Calculated properties

* Ge(111) surface with its remaining dangling bonds terminated by H, reaction Br* + H* → HBr(g) (recombinative desorption) at two neighbouring top atoms (Ge-Br and Ge-H), 1.25 nm² simulation cell: r2SCAN+rVV10 (remark: this method missed its lab check on barriers; no saddle was found) barrier height 2.59 eV
* gas-phase reaction HfH4 + NH3 → HfH3(NH2) + H2: transition-state theory on PBE0-D3(BJ) (remark: not checked against measurements; the reactants first form a complex; the barrier from the reactants' complex may be much higher; at the collision or kT/h limit) log10 of the rate per molecule in s⁻¹ at a co-reactant partial pressure of 100 Pa and 200 °C 7.0
* an isolated pair of neutral K and I atoms, lowest electronic state found, spin-unrestricted: scalar-relativistic r2SCAN spin-squared expectation value ⟨S²⟩ at 2 Å 0.00, spin-squared expectation value ⟨S²⟩ at 2.2 Å 0.00, spin-squared expectation value ⟨S²⟩ at 2.4 Å 0.00, spin-squared expectation value ⟨S²⟩ at 2.6 Å 0.00
* C2H + CN dissociation channel of the isolated HC3N molecule, parent molecule: cyanoacetylene: r2SCAN-D4//ωB97X-D3(BJ) (remark: not checked against measurements) bond cleavage energy at 0 K 6.57 eV
* pristine TiN(100), reaction NMe3 → C3H8N* + H* (by C-H scission, on the surface's metal atoms; NMe3 = trimethylamine), A = 1.16 nm², P = 10 Pa: transition-state theory on optB88-vdW//r2SCAN+rVV10 (remark: r2SCAN+rVV10 missed its lab check on sticking probabilities) kB T² d ln k/dT for the reaction from the adsorbed state at 250 °C 1.73 eV, lg(k/s⁻¹) for the reaction starting from the adsorbed state, 250 °C -4.2, log10 of the backward rate constant (s⁻¹) at 250 °C 2.8, log10 of the fraction of impinging molecules that react at 250 °C -11.7
* free-standing (112)-oriented anatase TiO2 film (I41/amd, 6 cation layers thick), 4 H2O(ads) per side per cell, cell area 29 Å²: HSE06 on r2SCAN+rVV10 geometries (remark: this method missed its lab check; some molecules are loosely bound and turn easily; sensitive to the arrangement of H; the k-mesh can miss a band edge) ionization energy from the bulk VBM averaged over both surfaces 8.07 eV
* O vacancy capturing one H in amorphous In-Si-O (In:Si = 5:1), charge: -1, H–In bond: 1.75 Å, nearest O to H: 2.38 Å: r2SCAN (remark: a learned potential made the glass; this method's wavenumbers just missed their lab check) highest hydrogen mode frequency, harmonic 1583 cm^-1, Bader charge on H -0.38 e
* shorted FeCAP made of (001)-oriented Pca21 ZrO2 and Ti(0001) electrodes, abrupt-interface single-domain slab with 8 cation planes, film lattice imposed in plane on hcp Ti, zero of polarization at cubic fluorite: TASK on r2SCAN+rVV10 geometries (remark: the same calculation in r2SCAN+rVV10 missed its lab check; includes any change in the interface's bonding) n-type Schottky barrier for P away from the electrode relative to P toward it 0.14 eV
* RuAl (Pm-3m), Zn on Ru's site: RPBE (remark: not checked against measurements) formation energy relative to the most stable Zn site in the extreme Ru-rich limit, where a native defect has zero formation energy 0.74 eV, formation energy relative to the most stable Zn site in the extreme Al-rich limit, where a native defect has zero formation energy 0.00 eV, defect formation energy relative to the lowest-energy Zn site, with chemical potentials halfway between their extremes 0.00 eV
* amorphous In-Ga-Zn oxide (In:Ga:Zn = 5:1:6), O atom (bonded to 4 Zn; 3.09 Å from the defect) at an O vacancy holding one H (charge +1; as H on metal; the missing O was bonded to 2 In and 2 Zn; nearest metals Zn at 2.2 Å, In at 2.2 Å, Zn at 2.6 Å, Zn at 2.6 Å and In at 2.7 Å): HSE06 on r2SCAN geometries (remark: such values missed their lab check; a learned potential made the glass) C_Q (e²qQ/h) of ¹⁷O -2.73 MHz
* first transition state in the aqueous cleavage of the Si-N bond of Si(OH)2F-NHSiH3 (a cluster model of silicon nitride) by water, 3 further explicit waters, in pure water, associative path; at this point: Si-O forms: ωB97M-V/SMD//B3LYP-D4 Wiberg bond order (WBO) of the silicon–nitrogen bond to the leaving group 0.76, IAO-derived charge of the silicon center 1.90 e, partial charge on the leaving nitrogen from intrinsic atomic orbital analysis -1.20 e, forming-bond Si–O Wiberg index 0.22
* bare molybdenum(110), MoOCl4 adsorbed on a full inhibitor layer of bis(dimethylamino)dimethylsilane (bound by SiMe2(NMe2)2 → SiC6H17N2* + ½ H2; 2.0 per nm²), less one molecule per cell,, A = 1.54 nm², P = 10 Pa: transition-state theory on optB88-vdW//r2SCAN+rVV10 (remark: not checked against measurements; with estimated vibrations) log10 θeq of the intact molecule at 400 °C, neglecting reactions 0.0
* bare Rh(111), Si atom (bonded to N and 3 C) of intact adsorbed SiMe3(NMe2), coverage 1.01 per nm²: RPBE ΔSCF on r2SCAN+rVV10 geometries (remark: not checked against measurements; the hole is probably overscreened in this small cell) core-level Si 2p3/2 binding-energy shift (relative to Si bonded to N and 3 C in gaseous SiMe3(NMe2), after adding the adsorbate-free surface's work function) 0.16 eV
* Cu2O(100) with 5.6×10¹⁴ cm⁻² bridging OH (copper native oxide model), reaction [C4H12NSi]* + Ru(tmm)(CO)3 → [C4H12NSi]Ru(tmm)(CO)2* + CO (Ru(tmm)(CO)3 = tricarbonyl(trimethylenemethane)ruthenium) at a full inhibitor layer of bis(dimethylamino)dimethylsilane (bound by SiMe2(NMe2)2 + H* → SiC4H12N* + C2H7N; 1.4 per nm²), less one molecule per cell,, 1.43 nm² periodic slab model: rev-vdW-DF2//r2SCAN+rVV10 (remark: not checked against measurements) energy change of reaction from isolated reactants to adsorbed products 0.69 eV, reaction energy from the separated reactants to the separated products 0.97 eV
* S substituting for Al at the metastable form of the coincidence interface of NiAl(110) with N-terminated wurtzite AlN(000-1), interfacial solute density of one atom per 0.93 nm², 8:11 surface cells in coincidence at 12.4°, AlN side strained by 3.7% and -2.7%: PBEsol (remark: the same calculation in r2SCAN missed its lab check; an idealized interface, with no sites tried inside the AlN; the clean interface may be only metastable; the conductor would break within itself first; the fracture surfaces are metastable) free-surface minus interface segregation energy per solute atom (Rice-Wang, negative = embrittling), with the solute on the NiAl fracture surface -1.49 eV
* rock-salt Al0.75Sc0.25N doped with 8.33 at.% La (cation basis), stress-free, Al32Sc12La4N48 SQS supercell, one configuration: LDA (remark: not checked against measurements) unit-cell dimension a 4.285 Å
* monoclinic P21/c Hf0.5Zr0.5O2 with 12.5% cation-site Dy doping and 3.12% of O sites vacant for charge compensation, stress-free, Hf14Zr14Dy4O62 SQS supercell, one configuration: r2SCAN (remark: not checked against measurements) mean electronic dielectric constant 4.57
* gas-phase ion-pair formation e⁻ + ZnCl2(py) → ZnCl2⁻ + pyridine⁺ + e⁻, py: pyridine: ωB97M-V//ωB97X-D3(BJ) (remark: not checked against measurements) thermochemical threshold at 0 K 9.11 eV
* Σ87 (11 -7 2)[11-2] symmetric tilt grain boundary in bcc Ta: PBEsol (remark: not checked against measurements; may depend on the cell's size) work of separation, W_sep 4.15 J/m^2
* wurtzite-type AlN with calcium substituted on 12.5% and silicon on 12.5% of the cation sites, stress-free, Al36Ca6Si6N48 SQS supercell, one configuration: r2SCAN (remark: not checked against measurements) unit-cell dimension a 3.169 Å, lattice constant c 5.055 Å
* a-SiO2 with a surface OH coverage of 4.1 per nm², reaction OH* + BuSH → SBu* + H2O (BuSH = butanethiol), A = 1.45 nm², P = 10 Pa: transition-state theory on HSE06-D3(BJ)//r2SCAN+rVV10 (remark: r2SCAN+rVV10 missed its lab check on sticking probabilities; one patch of a glass that a learned potential made; the slab has a lower form) log10 of the net turnover frequency in s⁻¹ at 150 °C, neglecting competing reactions -8.8, log10 of the net turnover frequency in s⁻¹ at 250 °C, neglecting competing reactions -7.3, log10 of the net turnover frequency in s⁻¹ at 350 °C, neglecting competing reactions -6.4, log10 of the net turnover frequency in s⁻¹ at 450 °C, neglecting competing reactions -5.6
* pristine (-111) facet of m-HfO2, F atom (bonded to C; one of 5 alike) of intact adsorbed hexafluoroacetylacetone (enol), coverage 0.76 × 10¹⁴ cm⁻²: HSE06 ΔSCF on r2SCAN+rVV10 geometries (remark: its lab check passed, but had no case like this; at best metastable, as a reacted form is lower) F 1s core-level binding energy (CLBE, from the surface's pre-adsorption vacuum level, aligned to one measured peak) 693.44 eV
* tetragonal P42/nmc ZrO2 with Sm substituting 6.25% of the cation sites and charge-compensating vacancies on 1.56% of the O sites, stress-free, Zr30Sm2O63 SQS supercell, one configuration: r2SCAN+rVV10 volume/cation 33.89 Å^3
* gas-phase reaction BH2(NEtMe) → BH2 + NEtMe: a collision-limit estimate on r2SCAN-D4//PBE0-D3(BJ) (remark: not checked against measurements) maximum possible log10 k∞ at 200 °C, k∞ in s⁻¹ -38.0, maximum possible log10 k∞ at 300 °C, k∞ in s⁻¹ -28.0, maximum possible log10 k∞ at 400 °C, k∞ in s⁻¹ -21.0
* HfSiO4 (I41/amd), Si on Hf's site, charge -2, atom: O with 1 Si at 1.59 Å and 1 Hf at 2.06 Å, 2.6 Å from the defect: PBEsol ΔSCF on r2SCAN geometries (remark: such values missed their lab check) O 1s core-level shift relative to the perfect crystal -1.76 eV
* stepped (0001) surface of 4H-SiC (bilayer step height), all other surface sites capped by H, reaction Al(CH3)3(g) → Al(CH3)2* + CH3* (dissociative adsorption) at two neighbouring atoms of a step's edge (bare C and bare C), 2.62 nm² simulation cell: r2SCAN+rVV10 Al–C distance for the bond formed in the reaction, in the product 2.02 Å, interatomic distance of the newly created C-C bond in the reaction product 1.56 Å
* gaseous TeF4, name: tellurium tetrafluoride: ωB97M-V//ωB97X-D3(BJ) F 2p contribution to the orbital from which the electron is removed in vertical ionisation 61 %, Te 5s contribution to the orbital from which the electron is removed in vertical ionisation 20 %, Te 5p contribution to the orbital from which the electron is removed in vertical ionisation 16 %, r_rms (ionized orbital, vertical ionization) 1.8 Å
* aqueous cleavage of the Si-N bond of Si(NH2)2(OH)-NHSiH3 (a cluster model of silicon nitride) by acetic acid, explicit solvation by 3 further H2O, 1 mol dm⁻³ etchant, by an associative mechanism: PBE0-D3(BJ)/SMD//B3LYP-D4 (remark: this method missed its lab check) ΔG of the reactant complex vs. separated reactants (25 °C) -3.7 kJ/mol, Gibbs free energy of the first transition state (Si-O bond formation) relative to the separated reactants at 25 °C 37.5 kJ/mol, Gibbs free energy of the first intermediate (adduct) relative to the separated reactants at 25 °C 4.8 kJ/mol, relative free energy of the second transition structure (H transfer) at 25 °C, with the sum of the isolated reactants set to zero 12.9 kJ/mol, ΔG(IM2) relative to isolated reactants (adduct, T = 25 °C) -11.1 kJ/mol, G(INT3, adduct) − G(separated reactants) at 25 °C -44.8 kJ/mol
* gaseous RuF2(OH), name: difluoro(hydroxo)ruthenium: ωB97M-V without VV10//ωB97X-D3(BJ) (remark: not checked against measurements) isotropic static electronic polarizability 6.03 Å^3
* gas-phase dissociation Ta(NEt)I3 → TaI3 + NEt: PBE0-D3(BJ)//ωB97X-D3(BJ) (remark: not checked against measurements; a ground state's spin is unsure) bond cleavage energy at 0 K 6.17 eV
* amorphous Si2N2O slab bearing NH2 (1.7 nm⁻²), OH (3.4 nm⁻²) and NH (3.4 nm⁻²), reaction O-H* + Hf(NMe2)4 → O-Hf(NMe2)3* + HNMe2 (with further changes of bonds; Hf(NMe2)4 = tetrakis(dimethylamido)hafnium), A = 1.18 nm², P = 10 Pa: transition-state theory on optB88-vdW//r2SCAN+rVV10 (remark: r2SCAN+rVV10 missed its lab check on sticking probabilities; crowded by its periodic images; its edge-sharing tetrahedra may be unusually reactive; one patch of a glass that a learned potential made; other bonds change too; the adsorbed molecule has a nearly broken bond; the slab has a lower form; with estimated vibrations) log10 of the net turnover frequency in s⁻¹ at 150 °C, neglecting competing reactions 4.1, log10 of the net turnover frequency in s⁻¹ at 250 °C, neglecting competing reactions 3.2, log10 of the net turnover frequency in s⁻¹ at 350 °C, neglecting competing reactions 1.2, log10 of the net turnover frequency in s⁻¹ at 450 °C, neglecting competing reactions -0.2
* Si at the Σ13 (320)[001] symmetric tilt grain boundary in fcc Cu, 0.69 nm² per solute atom: PBEsol (remark: only its sign in r2SCAN was checked against measurements) Rice-Wang ΔW_sep per solute, most favorable free-surface site on either side of the fracture (< 0 embrittling) -0.07 eV